Simulation summary

We ran r²SCAN ΔSCF on r²SCAN+rVV10 geometries on a Cl atom (bonded to In, and to Hf of the surface; one of 2 alike) of intact adsorbed InCl3 on hydroxylated monoclinic HfO2(-111), with 2.3 terminal OH and 2.3 bridging OH per nm² (coverage 0.76 per nm²) (remark: its lab check passed, but had no case like this) and found that its Cl 2p3/2 core ionization energy (relative to the vacuum level of the surface with no adsorbate, calibrated using one experimental peak) is 203.75 eV.